Rb3Hg2Cl2F5 in I4/mmm
functional: r²SCAN
E_above_hull: 1 meV per atom
atomization energy per atom: 2.95 eV atom⁻¹
density ρ: 5.19 g/cm³
ΔE_f with SOC: -2.097 eV atom⁻¹

ScRuGa3 in Pm-3m
functional: r²SCAN
shear elastic modulus: 63.8 GPa
elastic modulus: 165 GPa
Poisson's ratio: 0.29
density ρ: 7.37 g/cm³
incompressibility K: 131 GPa
universal anisotropy index A^U: 1.2